Simulation summary

| Formula | Symmetry | Theory | Remark | Result | expt. |
|---|---|---|---|---|---|
| tetragonal CuAl$_3$As$_2$Se$_2$ | P$\bar{4}$m2 | HSE06 | - | calculated lowest direct bandgap 2.03 eV | - |
| trigonal Gd$_4$C$_2$OF$_2$ | P$\bar{3}$m1 | r²SCAN+rVV10 | - | mean atomic volume 16 Å³ per atom | - |
| orthorhombic cobalt manganese fluoride (CoMnF$_8$) | Imm2 | r²SCAN+U | - | formation enthalpy -2.0 eV/atom | - |
| hexagonal Au$_2$InAl$_2$ intermetallic | P6$_3$/mmc | r2SCAN | - | mean atomic volume 20 Å³ per atom | - |
| trigonal dithallium selenide | P$\bar{3}$m1 | vdW-DF-cx | - | density ρ 8.65 g/cm^3; energy above the lowest-energy combination of other phases 14 meV per atom; D(E$_F$) 0.05 per eV per atom | Tl2Se (phase not stated): density = 9.05 g/cm³ (298 K) |
| orthorhombic dimagnesium silicate | Cmc2$_1$ | r2SCAN | - | formation enthalpy -2.9 eV/atom | Mg2SiO4 (Pnma): formation enthalpy = -2174 kJ/mol (298 K) |
| tetragonal sodium platinum hydride (Na$_2$PtH$_4$) | I4/mmm | r²SCANh | - | calculated electronic band gap 3.2 eV | - |
| monoclinic scandium zirconium cobalt silicide (ScZrCoSi$_2$) | C2/m | r2SCAN | the magnetic order is undecided | largest atomic magnetic moment 0.63 Bohr magnetons; magnetic polarization J 0.07 T; absolute DOS spin polarization at E$_F$ 26 %; energy gain of the FM state over the most stable alternative spin configuration 0.3 meV per magnetic atom | - |
| famatinite (Cu$_3$SbS$_4$) | - | r2SCAN | - | B$_0$ 77 GPa | - |
| tetragonal Ti$_2$Ta$_4$Ni$_3$ intermetallic | I4/mcm | r2SCAN | - | calculated electronic band gap 0.0 eV | - |
| Te8Se | C2 | HSE06 | - | calculated electronic band gap 0.7 eV | - |
| NaLuSe2 | P63/mmc | HSE06 | - | calculated lowest direct bandgap 3.57 eV | - |
| tetragonal yttrium oxide chloride | - | HSE06 | - | calculated lowest direct bandgap 6.45 eV | - |
| orthorhombic YNi$_2$In intermetallic | Pmma | r2SCAN | - | modulus of rigidity 47 GPa; modulus of elasticity in tension 122 GPa | - |
| NbTcB | Pmma | r2SCAN | - | formation enthalpy -0.6 eV/atom | - |
| W2O4NCl | Pm | r²SCAN+D4 | - | formation enthalpy -1.7 eV/atom | - |
| tetragonal Ag$_2$MgGeS$_4$ | I$\bar{4}$2m | r2SCAN | - | magnetic moment per atom 0.0 μ_B/atom | - |
| orthorhombic Y(CO$_3$)(OH)·H$_2$O | Cmc2$_1$ | r²SCAN+rVV10 | - | density ρ 3.41 g/cm^3; energy above the lowest-energy combination of other phases 43 meV per atom; cohesive energy (E$_{coh}$) 5.28 eV/atom | - |
| orthorhombic C2A | Pmc2$_1$ | r2SCAN | - | density ρ 3.48 g/cm^3; energy above the lowest-energy combination of other phases 15 meV per atom; cohesive energy (E$_{coh}$) 6.13 eV/atom | Ca2Al2O5 (orthorhombic, Ima2): density = 3480 kg/m³ (prepared at 2500 MPa, X-ray density) |
| tetragonal barium nickel iron oxide (Ba$_2$NiFeO$_6$) | P4/mmm | r2SCAN | - | largest atomic magnetic moment 2.81 Bohr magnetons; magnetic polarization J 0.49 T; absolute DOS spin polarization at E$_F$ 50 %; energy gain of the FM state over the most stable alternative spin configuration 54.6 meV per magnetic atom | - |
| rhombohedral Sr$_2$LuSbO$_6$ | R$\bar{3}$ | HSE06 | - | formation enthalpy -2.7 eV/atom | - |
| rhombohedral gallium chromium oxide (GaCrO$_3$) | R$\bar{3}$ | r²SCAN+U | - | calculated electronic band gap 3.6 eV | - |
| tetragonal barium aluminum thorium oxide (BaAl$_2$ThO$_6$) | P4/mmm | r2SCAN | - | modulus of rigidity 132 GPa; modulus of elasticity in tension 326 GPa | - |
| LiCu(CN)2 | R-3m | r2SCAN | - | formation enthalpy -0.1 eV/atom | - |